compound, theory, remark, log10 of the forward rate constant in s⁻¹ (200 °C), log10 of the forward rate constant in s⁻¹ (300 °C), log10 of the forward rate constant in s⁻¹ (400 °C), "log10 of the backward rate constant in s⁻¹ (300 °C, per site at unit coverages)"
elementary step CH3C(CH2)C(CH3)CH2O* + * → CH3C(CH2)C(CH3)CHO* + H* on Ru(10-15), harmonic transition-state theory on optB88-vdW//rev-vdW-DF2, the same calculation in rev-vdW-DF2 missed its lab check on barriers, 5.9, 7.2, 8.1, -0.2